Task: estimate the B3LYP result for orthorhombic Si2GeO6 (space group C222, No. 21) (remark: doubtful: it includes the strain energy of another functional's geometry).
Answer: ΔE_mix vs. P6222 SiO2 and P6222 GeO2 3.174 meV per atom